Ru in P63/mmc, solute Mo on the (0001) surface, unreconstructed, with the A step (close-packed, with a square microfacet), on the vicinal (01-19) surface with terraces 10.5 Å wide on average, between A and B steps in turn, one Mo per 8.1 Å of step, with Mo attached to the step as an adatom; RPBE on rescaled PBEsol geometries; μ(Mo) 0.0 μ_B
Cu in Fm-3m, solute Mo on the (111) surface, unreconstructed, with the A step (close-packed, with a square microfacet), on the vicinal (557) surface with terraces 12.4 Å wide, one Mo per 7.6 Å of step, with Mo attached to the step as an adatom; RPBE on rescaled PBEsol geometries (remark: relaxed with another moment than this method's); μ(Mo) 3.2 μ_B
Zr in P63/mmc, Mo migration by the vacancy mechanism, on Zr's site, paired with a vacancy of Zr; r²SCAN; magnetic moment of Mo at the transition state 0.0 μ_B; relaxation volume at the saddle point -20.5 Å3; shortest Mo–Zr separation in the transition-state geometry 2.59 angstrom